Calculated properties

BaNiAuP [P4/nmm], (101) surface, 7.3 Å film | GGA-PBEsol (remark: doubtful) | density of states within about 0.2 eV of the Fermi level: 0.687 states/eV per atom